Computed values

Compound	Symmetry	Case	Theory	Remark	WF [eV]
Sr8Ag	I4/mmm	(001) surface plane, 4.4 Å film	DFT-PBEsol	-	2.67
NiAu2Zn2	-	(001) film, about 11 Å thick (on the ordered crystal's own axes), with Cu for the outermost Zn	DFT-PBEsol	-	4.91
Pd8Cu	I4/mmm	(110) surface plane, 5.8 Å film	DFT-r2SCAN	-	5.07
TaTi4C5	I4/m	(001) surface, 6.5 Å film	DFT-PBEsol	-	4.11
Rh3Ga2Al2	R-3m	(0001) surface, 6.7 Å film	DFT-r2SCAN	-	4.63
AuAg2In	I-4m2	(100) surface, 8.3 Å film	DFT-r2SCAN	doubtful	4.27
Au2Al	Pnma	(100) surface plane, 6.8 Å film	DFT-r2SCAN	-	4.60
TaNb2Si2	P4/mbm	(100) surface, 13.4 Å film	DFT-HSE06	-	4.29
Nb6Mo5Mn	Immm	(001) surface plane, 6.7 Å film	WC	-	4.34
Ru3Rh3Co2	R-3m	(11-20) surface, 5.3 Å film	DFT-PBEsol	-	4.71
MnAl4	-	(110) thin film, about 9 Å thick ({210} on the underlying cubic axes), with In for the outermost Al	DFT-r2SCAN	doubtful	4.41
AlB2	-	(11-20) thin film, about 8 Å thick, with Zr for the outermost Al	DFT-PBEsol	-	3.87
V5Au	Cmmm	(100) surface plane, 4.4 Å film	HISS	-	4.47
CuAl8	-	(100) thin film, about 8 Å thick ({110} on the underlying cubic axes), with Ga for the outermost Al	DFT-r2SCAN	-	4.09
Mg6CuZn	I4/mmm	(100) surface plane, 6.6 Å film	DFT-HSE06	-	3.77
TaMoN2	P-6m2	(11-20) surface plane, 4.3 Å film	DFT-PBEsol	-	3.96